DFT results

Calculations on ordered AgTe0.5S1.5 (#36) with r2SCAN+rVV10 (remark: has imaginary modes) yield a most imaginary phonon frequency of -29 cm-1, a highest phonon frequency of 354 cm-1 and a highest longitudinal phonon frequency at gamma of 353 cm-1.
Calculations on CrZrF6 (I4/mmm) with r2SCAN+U (remark: has imaginary modes) yield a most imaginary phonon frequency of -24 cm-1, a highest phonon frequency of 652 cm-1 and a highest longitudinal phonon frequency at gamma of 652 cm-1.
Calculations on Li3Ta7O19 (#176) with r²SCAN (remark: has imaginary modes) yield a most imaginary phonon frequency of -209 cm-1 and a highest phonon frequency of 999 cm-1.
Calculations on AlCrTiO6 (#102) with r2SCAN+U (remark: has imaginary modes) yield a most imaginary phonon frequency of -122 cm-1.
Calculations on Sr3CoPtO6 (#15) with r2SCAN+U (remark: has imaginary modes) yield a most imaginary phonon frequency of -94 cm-1 and a highest phonon frequency of 641 cm-1.
With r²SCAN, we obtain for Ta3O7F (Cmmm) (remark: has imaginary modes) a most imaginary phonon frequency of -66 cm-1, a highest phonon frequency of 971 cm-1 and a highest longitudinal phonon frequency at gamma of 971 cm-1.
With r2SCAN+rVV10, we obtain for In3SiF7 (Cm) (remark: has imaginary modes) a most imaginary phonon frequency of -56 cm-1, a highest phonon frequency of 763 cm-1 and a highest longitudinal phonon frequency at gamma of 763 cm-1.
With r2SCAN+rVV10, we obtain for K2S (#194) (remark: has imaginary modes) a most imaginary phonon frequency of -44 cm-1, a highest phonon frequency of 273 cm-1 and a highest longitudinal phonon frequency at gamma of 273 cm-1.
Calculations on FeBON (P4/nmm) with r²SCAN (remark: has imaginary modes) yield a most imaginary phonon frequency of -621 cm-1 and a highest phonon frequency of 1168 cm-1.
Calculations on CaMn(PO4)2 (#12) with r2SCAN+U (remark: has imaginary modes) yield a most imaginary phonon frequency of -71 cm-1 and a highest phonon frequency of 1203 cm-1.
Calculations on AlTi3N4 (Pm-3m) with r²SCAN (remark: has imaginary modes) yield a most imaginary phonon frequency of -66 cm-1 and a highest phonon frequency of 658 cm-1.
With r²SCAN, we obtain for Ag2AuAsS4 (#82) (remark: has imaginary modes) a most imaginary phonon frequency of -40 cm-1.